crystal  space group  case  theory  remark  result  experimental value
FeB  #187  (11-20) plane strained biaxially by +1.5%  HSE06  -  computed band gap 0.00 eV  unstrained FeB (Pnma): band gap = 0 eV (a metal, no gap)
In2AlGaS4  Cm  -  r2SCAN+D3(BJ)  -  mean electron effective mass 0.29 m_e  -
CsLiMnTe2  I-4m2  -1.6% biaxial strain in the (001) plane  HSE06  not the ground state  strain normal to the (001) plane 1.238 %  -
Hf2B3C  #44  -  GGA-PBEsol  -  bulk modulus 267 GPa  -
BeZn4S4Te  #160  -  HSE06  -  volume 20.5 Å³/atom  -
LiC2O2  #12  +2% biaxial strain in (010), no Poisson relaxation  r²SCAN  without LO-TO splitting  highest zone-center phonon frequency 1833 cm-1  -
Rb2SiH6  #225  -  PET-OMAD-S (machine-learned potential)  -  bulk modulus 17 GPa  -
H2HgNCl  Pmma  +1% uniaxial strain along [010], other dimensions held  r2SCAN+D3(BJ)  without LO-TO splitting  highest zone-center phonon frequency 3369 cm-1  -
Pt7Zn  #225  -  r²SCAN  -  lowest optical phonon at the zone centre (negative if imaginary) 73.04 cm⁻¹; electron-phonon coupling constant λ 0.481; electrons' mean free path at 300 K 6.110 nm  -
LaZr2Ir2  I4/mmm  -  r²SCAN  -  lattice constant a 4.565 Å; lattice constant c 10.96 Å; density 10.27 g/cm³; mean distance to the nearest neighbour 2.821 Å; shortest distance from Zr to its first shell of neighbours 2.694 Å; longest distance from Zr to its first shell of neighbours 2.694 Å  -
Ag2ZnSiS2Te2  #5  -  TM  -  formation energy -0.24 eV/atom  -
MgCdSTe  #156  uniaxially strained by -0.5% along [0001]  HSE06  without LO-TO splitting  highest zone-center phonon frequency 346 cm-1  -
La3RuZn2  P4/mmm  -2.4% biaxial strain in the (001) plane  HISS  without LO-TO splitting  highest zone-center phonon frequency 145 cm-1  -
MgLaPt2P2  #164  -  PET-OMat-S (machine-learned potential)  -  shear modulus (Hill average) 23.87 GPa; Young's modulus (Hill average) 66.58 GPa; elastic constant C11 201.5 GPa; elastic constant C12 125.4 GPa; elastic constant C13 71.00 GPa; elastic constant C33 102.8 GPa  -
Ag2Zn  I4/mmm  -  M11-L  -  density of states within about 0.2 eV of the Fermi level 0.290 states/eV per atom; mean Fermi velocity 11.27 10⁵ m/s  -
MgHfRh4Zn2  #123  -  MACE-MPA-0 (machine-learned potential)  -  bulk modulus 159 GPa  -